First-principles data

| Formula | Space group | Functional | Result |
|---|---|---|---|
| CuMoO₄ | Cm | r²SCAN, with HSE06's ε∞ | refractive index for light polarised along the slowest principal axis 2.11 |
| CaBi₂Te₄ | R3̄m | derived from perturbation theory for the dielectric response (r²SCAN) | refractive index for light polarised along the slowest principal axis 3.93; average Born effective charge of Bi 4.80 e |
| SnGe₇Te₈ | R3m | derived from perturbation theory for the dielectric response (r²SCAN) | refractive index for light polarised along the slowest principal axis 6.24; average Born effective charge of Ge 4.60 e |
| V2WO8 | Pmmn | derived from perturbation theory for the dielectric response (r²SCAN) | refractive index for light polarised along the slowest principal axis 2.55; max. principal BEC of V 7.06 e |
| rock-salt PbTe | Fm3̄m | derived from perturbation theory for the dielectric response (r²SCAN) | refractive index for light polarised along the slowest principal axis 4.83; average Born effective charge of Pb 5.77 e |